Calculated properties

tetragonal Pt2W (#139), on the lattice of TaPt2 by r2SCAN+SOC → N(E) within ~0.2 eV of EF 0.542 states/eV per atom, average electron speed at the Fermi level 2.319 10⁵ m/s
D022 Ni3V, +1.12% shear strain between [100] and [001] by optB88-vdW → N(E) within ~0.2 eV of EF 0.684 states/eV per atom, average electron speed at the Fermi level 2.693 10⁵ m/s, energy relative to the unstrained structure 0.476 meV atom⁻¹, σ_shear 1.271 GPa
tetragonal AgY2Li (#123) by LDA+SOC → N(E) within ~0.2 eV of EF 0.924 states/eV per atom, average electron speed at the Fermi level 3.121 10⁵ m/s
hexagonal AlLaSi (#187) by HSE → N(E) within ~0.2 eV of EF 0.167 states/eV per atom
orthorhombic AlCu3 (#71), on the lattice of Au3Al by OFR2 → N(E) within ~0.2 eV of EF 0.349 states/eV per atom, average electron speed at the Fermi level 8.567 10⁵ m/s
orthorhombic AlZnCa (#74) by SCAN+rVV10 → N(E) within ~0.2 eV of EF 0.393 states/eV per atom
HfRuC (P-62m) by MS0 → N(E) within ~0.2 eV of EF 0.505 states/eV per atom
Zr3S3Se2Te (P3m1), -1.6% biaxial strain in the (0001) plane by rVV10 → N(E) within ~0.2 eV of EF 0.229 states/eV per atom, energy relative to the unstrained structure 4.786 meV atom⁻¹, average of the two in-plane principal stresses (tension taken as positive) -2.072 GPa
cubic Sn3Ge (#225) by DFT-LDA (remark: doubtful: the k-mesh, or the interpolation on it, may be too coarse) → N(E) within ~0.2 eV of EF 0.500 states/eV per atom, average electron speed at the Fermi level 12.82 10⁵ m/s
W2CuCS2 (P3m1) by DFT-LDA → N(E) within ~0.2 eV of EF 0.544 states/eV per atom
orthorhombic Zn2ZrMg (#38) by HSE → N(E) within ~0.2 eV of EF 0.385 states/eV per atom, average electron speed at the Fermi level 4.835 10⁵ m/s
L10 PtV, +4.5% biaxial strain in the (100) plane by HSE → N(E) within ~0.2 eV of EF 0.479 states/eV per atom, average electron speed at the Fermi level 6.453 10⁵ m/s, energy relative to the unstrained structure 103.4 meV atom⁻¹, average of the two in-plane principal stresses (tension taken as positive) 24.04 GPa
trigonal Au2Cu2Mo (#164) by OFR2 → N(E) within ~0.2 eV of EF 0.525 states/eV per atom
D019 MoRh3 (P63/mmc) by HSE12s → N(E) within ~0.2 eV of EF 0.626 states/eV per atom
orthorhombic Ni5Ir (#65) by DFT-LDA → N(E) within ~0.2 eV of EF 1.950 states/eV per atom, spin polarisation in the vicinity of the Fermi level -21.24 %, maximum local spin moment 0.426 μB
hexagonal SnMg4C2Sb (#187) by BEEF-vdW → N(E) within ~0.2 eV of EF 0.737 states/eV per atom